Computed values

According to r²SCAN, Ga3AlInIrNd (space group Fmmm) (remark: not the ground state; doubtful: it includes the strain energy of another functional's geometry) has an alloy formation enthalpy from the P4/mmm parent compounds NdIrInGa4 and NdIrInAl4 of 6.396 meV atom⁻¹.